Crystal, Space group, System, Functional, Result
Ba2SrTi2O7, I4/mmm, -, r2SCAN, V/N 13.9 Å^3/atom
Na4Mg2SiAs4, I-42m, -, r2SCAN, B_0 32 GPa
ThB2C2, P4/mbm, (001) surface plane, r2SCAN, surface energy σ 1.88 J m⁻²
SrCa2PSI, P3m1, -, r2SCANh, V/N 29.4 Å^3/atom
ScGa(BO3)2, R-3, -, r2SCAN, net magnetic moment μ 0.00 Bohr magnetons per atom
Hf3Zr5O15, Fmm2, -, r2SCAN, formation enthalpy -3.61 eV per atom
Tc2CoRu, Cmcm, neutral Co vacancy, r2SCAN, M_tot(with vacancy) − M_tot(pristine) 0.00 μ_B
Ra2InNbO6, Fm-3m, -, r2SCAN, ρ 8.48 g cm⁻³; E_hull (compound itself excluded from the hull) -72 meV atom⁻¹; E_coh 5.70 eV per atom
Y5Si3C, P63/mcm, -, r2SCAN, V/N 22.2 Å^3/atom
Ag7MgBeAl7Te16, P2, (111) surface plane, r2SCAN, surface energy σ 0.34 J m⁻²
Pt2GaGeSe8, P2/m, -, r2SCAN, net magnetic moment μ 0.00 Bohr magnetons per atom
CoRuAlSi, F-43m, -, r2SCAN, ρ 7.58 g cm⁻³; E_hull (compound itself excluded from the hull) 47 meV atom⁻¹; E_coh 5.41 eV per atom; D(E_F) 0.25 per eV per atom
CaCu3Ga, I4mm, -, PBEsol, formation enthalpy -0.14 eV per atom
InHfS2, R3m, -, r2SCAN, formation enthalpy -1.28 eV per atom
Zr2Ge2SbTe, P4/nmm, -, r2SCAN+rVV10, net magnetic moment μ 0.00 Bohr magnetons per atom
Cu2CdTiO4, P2/c, -, HSE06, formation enthalpy -1.64 eV per atom
LaScGe, Pnma, (001) surface, r2SCAN, surface energy σ 1.11 J m⁻²
Bi4AuMo2ReO16, P2, -, r2SCAN, V/N 14.5 Å^3/atom
InBO2, P-3m1, -, r2SCAN, V/N 17.0 Å^3/atom
TlCuMg23Cd7S32, Cm, (11-1) surface plane, r2SCAN, surface energy σ 0.61 J m⁻²
AlSbO3, R-3, -, r2SCAN+rVV10, ρ 4.70 g cm⁻³; E_hull (compound itself excluded from the hull) 1 meV atom⁻¹; E_coh 5.43 eV per atom
Ca4HfC9, Im-3m, -, r2SCAN, net magnetic moment μ 0.00 Bohr magnetons per atom
BeScTa2N4, P2/m, treated as non-magnetic, r2SCAN, V/N 10.2 Å^3/atom
Zr2WCd2, I4/mmm, -, r2SCAN, modulus of elasticity in shear 40 GPa; Young modulus 105 GPa